- Ga-doped tetragonal (P42/nmc) Hf0.5Zr0.5O2 with Ga on 12.5% of cation sites and compensating vacancies on 3.12% of O sites, in-plane lattice fixed to the polar phase's (001) plane at +2% biaxial strain, most stable orientation of this phase, one Hf14Zr14Ga4O62 special quasirandom structure: r2SCAN+rVV10 (remark: the tetragonal cell is distorted, and is tetragonal only on average) average Bader charge of Ga 1.97 e, average Bader charge of Hf 2.73 e, average Bader charge of Zr 2.69 e, average Bader charge of O -1.35 e
- N(CH3)2 ligand loss from Al(N(CH3)2)(Me-amd)* to give Al(Me-amd)* and N(CH3)2* on the Al/Rh termination of RhAl(110), Me-amd: N,N'-dimethylacetamidinate: harmonic transition-state theory on r2SCAN+rVV10//rev-vdW-DF2 (remark: the same calculation in rev-vdW-DF2 missed its lab check on barriers) log10 k_fwd (s⁻¹) at 200 °C 5.1, log10 k_fwd (s⁻¹) at 300 °C 6.5, log10 k_fwd (s⁻¹) at 400 °C 7.5, log10 k_b (s⁻¹ per site, unit coverages) at 300 °C 8.9
- an O vacancy holding one H in amorphous In-Ga-Zn oxide (In:Ga:Zn = 1:3:2), charge -1, with H bonded to Zn at 1.58 Å, Ga at 1.98 Å, and 2.44 Å from the nearest O: r2SCAN (remark: a learned potential made the glass; this method's wavenumbers just missed their lab check) highest harmonic wavenumber of H 1692 cm^-1, net atomic charge of H from Bader analysis -0.44 e
- fluorinated monoclinic HfO2(-111), with 18.3 F per nm², surface Hf atom (bonded to 4 F and 4 O; 2.2 Å below the adsorbate-free surface's top heavy atom) beside intact adsorbed RuO4, coverage 0.76 per nm²: r2SCAN ΔSCF on r2SCAN+rVV10 geometries (remark: its lab check passed, but had no case like this; the surface is metastable, as it has a lower form; a bond of the surface opens; less sure for a transition metal in a compound) Hf 4f7/2 relative binding energy (substrate line set to zero) 1.04 eV, initial-state component of the Hf 4f7/2 binding energy shift with respect to the substrate line 0.74 eV, Hf 4f7/2 core-level shift from the substrate line (final-state part only) 0.30 eV
- Rh_1 on Cu(110): transition-state theory on PBEsol with r2SCAN+rVV10's prefactor (remark: the same calculation in r2SCAN+rVV10 missed its lab check on barriers; the prefactor is assumed, and may be tenfold off) exchange rate per path with a surface atom at 25 °C 1.7e+06 s⁻¹, exchange rate per path with a surface atom at 100 °C 2.9e+07 s⁻¹, exchange rate per path with a surface atom at 250 °C 7.4e+08 s⁻¹, exchange rate per path with a surface atom at 400 °C 4.5e+09 s⁻¹
- reaction SiF2(NCO)(g) + e⁻ → SiF2(g) + NCO⁻(g): PBE0-D3(BJ)//ωB97X-D3(BJ) (remark: not checked against measurements) thermodynamic threshold energy at 0 K -0.28 eV
- a-InGaZnO4 at a low density of 5.53 g/cm³, O atom (bonded to 1 In and 2 Ga; 3.87 Å from the defect) at interstitial H (charge -1; as H on metal; nearest metals Ga at 1.7 Å, Ga at 2.0 Å, Zn at 2.9 Å, Ga at 2.9 Å and Ga at 3.4 Å): LAK on r2SCAN geometries (remark: such values missed their lab check; a learned potential made the glass; usually not the lowest form at this charge; includes a lasting rearrangement of the glass; the sign means little, as η is near 1) C_Q (e²qQ/h) of ¹⁷O -3.47 MHz
- amorphous Al2O3 with 7.2 OH per nm², reaction O-H* + Ru(EtCp)2 → O-Ru(EtCp)* + EtCpH (Ru(EtCp)2 = bis(ethylcyclopentadienyl)ruthenium) at a full inhibitor layer of acetylacetone (enol) (bound by Hacac + OH* → C5H7O2* + H2O; 3.6 per nm²), 1.11 nm² cell: ωB97M-V//r2SCAN+rVV10 (remark: not checked against measurements; crowded by its periodic images; from a constrained structure, not a true saddle; one patch of a glass that a learned potential made; the slab has a lower form) E_a from the adsorbed state 4.81 eV
- gas-phase dissociative ionization e⁻ + SiF2(OtBu) → SiF(OtBu) + F⁺ + 2 e⁻: B2GP-PLYP-D3(BJ)//ωB97X-D3(BJ) (remark: not checked against measurements) thermodynamic threshold energy at 0 K 21.90 eV
- formation of the MnBr2⁺/Br⁻ ion pair in electron collisions with free MnBr3 molecules: r2SCAN-D4//ωB97X-D3(BJ) (remark: not checked against measurements) thermodynamic threshold energy at 0 K 8.47 eV
- OH-terminated amorphous SiO2 (4.1 OH nm⁻²), C atom (in C3H8HfN; bonded to 3 H and C) of the adsorbed product of the step O-H* + (O)2Hf(NEtMe)2* → (O)3Hf(NEtMe)* + HNEtMe (earlier: Hf(NEtMe)4 binds at O-H and loses NEtMe as HNEtMe, then the grafted group loses NEtMe as HNEtMe to another O-H), surface concentration Γ = 0.69 nm⁻²: HSE06 ΔSCF on r2SCAN+rVV10 geometries (remark: its lab check passed, but had no case like this; one small patch, and a learned potential made the glass; the surface is metastable, as it has a lower form; the product may have lower forms) C 1s core-electron binding energy (CEBE) from the adsorbate-free substrate's vacuum level on a scale anchored to one measured line 290.46 eV
- wet-etch step in which aqueous F⁻ breaks the Sc-O bond of the Sc2O3 cluster model ScF2(H2O)-OSc(OH)2(H2O), 3 added explicit waters, c(etchant) = 1 mol/L, via initial addition of the new group to the metal: r2SCAN-D4/SMD//B3LYP-D4 (remark: this method missed its lab check; the metal has fewer neighbors than in many solids, so may react far more easily than its film; the metal may hold too few waters; ωB97M-V's barriers on metals are below measured ones; forms with a further bridge, which can be much lower, were left out) Δ‡G at 25 °C (greatest increase from the reactants or any preceding local minimum) 47.6 kJ/mol, lg(k/s⁻¹) per bond from Eyring theory at 25 °C and c(etchant) = 1 mol/L 4.5
- the gas-phase dissociative ionization e⁻ + SiMe(OEt)2 → Si(OEt)2 + CH3⁺ + 2 e⁻: B2GP-PLYP-D3(BJ)//ωB97X-D3(BJ) (remark: not checked against measurements) thermodynamic threshold energy at 0 K 11.46 eV
- clean Si(100)-p(2×2) with buckled dimers, surface Si atom (bonded to 3 Si, and to N of the adsorbate; 0.2 Å below the adsorbate-free surface's top heavy atom) beside reacted SiH3(NMe2) (split into SiH3 (on Si) and C2H6N (on Si)), surface concentration Γ = 0.85 nm⁻²: r2SCAN ΔSCF on r2SCAN+rVV10 geometries (remark: its lab check passed, but had no case like this; other products may be lower) Si 2p3/2 core-electron binding energy (CEBE) from the adsorbate-free substrate's vacuum level on a scale anchored to one measured line 104.88 eV, Si 2p3/2 relative binding energy (substrate line set to zero) 0.63 eV, initial-state component of the Si 2p3/2 binding energy shift with respect to the substrate line 0.36 eV, Si 2p3/2 core-level shift from the substrate line (final-state part only) 0.27 eV
- gaseous SiI⁻, triplet, anion of: iodosilylidyne radical: r2SCAN-D4//ωB97X-D3(BJ) (remark: the singlet is spin-contaminated, so the true gap is probably about twice this) electronic energy difference (singlet minus triplet) 0.18 eV
- the reaction Zr(N(CH3)2)(Cp)* → Zr(Cp)* + N(CH3)2* on Si-terminated ZrSi2(021) (axes c < a < b): RPBE//rev-vdW-DF2 (remark: this method puts whole depositions too far uphill) reaction energy at infinite separation of the adsorbed species -0.91 eV
- rhodium metal [Fm-3m], freestanding (110) thin film (t = 1.35 nm), thickness 10 ML, temperature 300 K, current direction [001]: r2SCAN (remark: not checked against measurements; magnetic here, unlike the bulk, perhaps spuriously; functionals differ widely on its moments) ballistic conductance normalised to width 20.3 G₀/nm, ballistic conductance per unit cross-sectional area 1.17 ×10¹⁵ S/m², ballistic conductance per unit area normalised by its bulk value 0.492, electrical conductivity normalized to the bulk value for the same constant relaxation time 0.270, relative contribution of the higher-conductance spin channel to the ballistic conductance 50 %
- cyclo[CCH2CH(O)CHCHCH]* → cyclo[CCHCH(O)CHCHCH]* + H* on Mo(110): harmonic transition-state theory on rev-vdW-DF2 (remark: this method missed its lab check on barriers) log10 k_fwd (s⁻¹) at 200 °C 9.7, log10 k_fwd (s⁻¹) at 300 °C 10.3, log10 k_fwd (s⁻¹) at 400 °C 10.8, log10 k_b (s⁻¹ per site, unit coverages) at 300 °C 6.6
- amorphous Ga2O3, Ga atom (neighbours O at 1.91, 1.98, 2.01, 2.03 and 2.29 Å; nearest metal Ga at 2.81 Å; 1.71 Å from the defect) with the most spin in its sphere at an O vacancy (charge +1; the missing O was bonded to 3 Ga; nearest metals Ga at 1.7 Å, Ga at 2.0 Å, Ga at 2.8 Å, Ga at 3.1 Å and Ga at 3.4 Å): r2SCAN (remark: not checked against measurements; a learned potential made the glass; it may ionize in a larger cell; this method's Ga and In couplings were 30 to 70% too small in two measured radicals; the isotropic part lacks core polarization; this form is never the stable one in HSE06) isotropic hyperfine parameter for ⁶⁹Ga 1680 MHz, principal value of A(⁶⁹Ga) with the smallest magnitude 1645 MHz, principal value of A(⁶⁹Ga) with the second-largest magnitude 1646 MHz, ⁶⁹Ga hyperfine principal value (largest in magnitude) 1748 MHz
- antipolar orthorhombic (Pbca) ZrO2 with Ca on 3.12% of the cation sites and compensating vacancies on 1.56% of the O sites, clamped to the polar phase's (001) plane at +3% biaxial strain, in its own lowest orientation, one quasi-random Zr31CaO63 cell: PBEsol (remark: not checked against measurements) theoretical energy gap (counting any defect levels) 3.6 eV
- LuRu [Pm-3m], monocrystalline with (001) top facet, current flow along [100], zero surface specularity: r2SCAN + a Boltzmann size-effect model (remark: not checked against measurements; its bulk resistivity comes from a calculation that missed its lab check) thin-film resistivity at 295 K and 5 nm thickness 11.4 uOhm cm, thin-film resistivity at 295 K and 10 nm thickness 9.24 uOhm cm, thin-film resistivity at 295 K and 20 nm thickness 8.08 uOhm cm
- [Ce(C2H4NO2)(H2O)7]²⁺ dissolved in water, tricapped trigonal prismatic, doublet, ligand bound by 2 carboxyl O; ligand, in any protonation state: glycinate: ωB97M-V/SMD//B3LYP-D4 with no outer waters lowest Ce–O(carboxyl) Wiberg bond index 0.29, highest Wiberg bond index for coordination of the ligand's carboxyl oxygen to cerium 0.35, minimum cerium–water Wiberg bond index 0.28, highest Wiberg bond index (WBI) between Ce and a coordinated water molecule 0.30
- Al in place of Ga with additional H near the interface of amorphous SiO2 atop amorphous InGaZnO4 in model 2, at a depth of 4.1 Å in amorphous InGaZnO4 from interface 1: HISS (remark: one site in one model; not checked against measurements) defect passivation energy, H2 molecule reference, mid-gap Fermi level of amorphous InGaZnO4 (negative = energy released) -1.88 eV
- reaction Al(CH3)2(Cp)* → Al(CH3)2* + (Cp)* on Al/Co-terminated CoAl(110): RPBE//rev-vdW-DF2 (remark: this method puts whole depositions too far uphill) reaction energy at infinite separation of the adsorbed species -0.97 eV